We ran r²SCAN on LiZn (Cmmm) and found that its calculated band-gap energy is 0.0 eV.
We ran r²SCAN on γ-indium monoselenide (remark: doubtful: it includes the strain energy of another functional's geometry) and found that its ΔEf is -0.7 eV/atom. Experimentally, InSe (R3m) has a formation enthalpy of -118 kJ/mol (rhombohedral, 298 K).
We ran HSEsol on the vacancy-ordered double perovskite rubidium hexachloropalladate(111) surface (22.8 Å thick film) and found that its calculated min. direct gap is 2.415 eV.
We ran r²SCAN on the rosiaite-type calcium metaantimonate(11-20) surface (5.3 Å thick film) and found that its calculated min. direct gap is 2.875 eV.
We ran GGA-PBEsol on a neutral In vacancy (3-fold site) in In2NAs (R3m) (52-atom cell) and found that its density of states within about 0.4 eV of the Fermi energy is 0.192 states/eV per atom.
When Cd4SSeTe2 (Pm) is calculated with HSE, the calculated largest eigenvalue gap in the neighborhood of the Fermi level is 1.089 eV and the calculated electronic gap between occupied and empty levels is 1.089 eV.
When the GaAl₂Sb₃(010) surface (Imm2) (19.6 Å thick film) is calculated with r²SCAN, the surface formation energy is 0.7 J m⁻².
When a zinc atom occupying a manganese lattice site in Sc₂MnSe₄ (I4₁/amd) (sublattice concentration 1/4) is calculated with SevenNet-0 (machine-learned potential), the substitution energy is -0.4 eV.
When the ordered Mg₀.₅Zn₀.₅O(11-20) surface (P-6m2) (5.2 Å thick film) is calculated with HSE06@PBE, the electron affinity is 3.2 eV.
We ran rev-vdW-DF2 on a neutral sulfur monovacancy (site 3 of 4) in Zr₃PtS₄Te₄ (Pm) (periodic cell with 24 atoms) and found that its density of states within about 0.4 eV of the Fermi energy is 0.351 states/eV per atom.
When the AgCu₂Sn(100) surface (Pmn2₁) (4.4 Å thick film) is calculated with GGA-PBEsol, the workfunction is 4.6 eV.
When CaAu₂Cd (Fm-3m) is calculated with WC, the density of states within about 0.4 eV of the Fermi energy is 0.367 states/eV per atom.